compound & symmetry & case & method & remark & result \\
\hline
Sr4RuFe3O12 & P4/mmm & neutral O interstitial, 40-atom cell, from the pure elements & PBEsol & doubtful: the cells may be in different spin or electronic states, so their differences needn't come from the stated change & defect formation energy 3.4 eV \\
CdInAsS & R3m & - & PET-MAD-S 1.6+D3(BJ) (machine-learned potential) & - & modulus of rigidity (Hill average) 19.74 GPa; Young's modulus (Voigt–Reuss–Hill average) 53.28 GPa; elastic stiffness c11 91.02 GPa; elastic stiffness c12 44.89 GPa; elastic stiffness c13 40.11 GPa; elastic stiffness c33 98.04 GPa \\
Cs₂AgPbCl₆ & I4/m & substitutional S impurity at the Cl site (S_Cl) (site 1 of 2), 1 out of 18 & HSE06 & - & density of states N(E) averaged over approximately EF ± 0.4 eV 0.182 states/eV per atom \\
ZrVSe₄ & P2₁ & neutral native Zr interstitial (Zrᵢ), 24-atom supercell & PBEsol & - & displacement d_max of the most displaced host atom 0.517 Å \\